Simulation summary

rhombohedral Ge5SSeTe3 [#160] | r²SCAN (remark: without LO-TO splitting) | top zone-centre optical mode: 300 1/cm
monoclinic Li2SrBr4 [#12] | r²SCAN | ΔEf: -2.11 eV/atom